Computed values

Task: estimate the HISS result for a rhodium substitutional (Rh_{Si}) in Si (silicon) (net spin 1 μB at charge 0 and 0 μB at charge -1) (remark: such barriers missed their lab check, and real ones can be far lower).
Answer: Marcus capture barrier (electron capture at charge 0) 0.03 eV and Marcus capture barrier (hole capture at charge -1) 0.94 eV